Simulation summary

crystal & space group & system & method & result & experiment \\
\hline
I & P2/c & -1% (001) biaxial strain & rVV10 & energy relative to the unstrained cell 0.291 meV/atom; mean in-plane stress, positive in tension -0.111 GPa & - \\
In₃Al₂N₂Sb₃ & R3m & - & MACE-MPA-0 (machine-learned potential) & shear modulus (Hill average) 15.94 GPa; Young's modulus (Hill average) 43.69 GPa; elastic constant C11 72.57 GPa; elastic constant C12 42.82 GPa; elastic constant C13 45.68 GPa; elastic constant C33 100.2 GPa & - \\
K₂AuBr₂Cl₂ & Cmmm & - & HSE06 hybrid DFT & formation energy -1.24 eV per atom & - \\
Cd7HgSe8 & P3m1 & - & PET-MAD-S 1.6 (machine-learned potential) & formation energy -0.70 eV per atom & - \\
Ga₂Al₂N₃As & Cmm2 & - & HSE06 hybrid DFT & volume 13.4 Å³ per atom & - \\
InGaSSe & Cm & -0.75% (001) biaxial strain & MN15 & calculated band gap 3.51 eV & - \\
Mg₂SSe & I4₁/amd & pressurized to 2 GPa & SevenNet-l3i5 (machine-learned potential) & volume 18.9 Å³ per atom & - \\
CaMg₂CdO₄ & Cmmm & +3% (001) biaxial strain, out-of-plane dimension fixed & PBEsol+D3(BJ) & mean electronic relative permittivity 4.180; long-wavelength refractive index (mean over directions) 2.045 & - \\
CaSnTe2 & P4/mmm & -1.5% biaxial strain in the (001) plane & r2SCAN meta-GGA & strain normal to the (001) plane 0.308 % & - \\
Mg₄GeSe₅ & I4/m & - & r2SCAN meta-GGA & volume 21.0 Å³ per atom & - \\
Na2TeO4 & I-42m & - & r2SCAN meta-GGA & formation energy -1.42 eV per atom & Na2TeO4 (phase not stated): formation enthalpy -1309 kJ/mol \\
K₃PS₃ & R3m & - & TPSS & hole mass (harmonic mean over directions) 5.279 m_e & - \\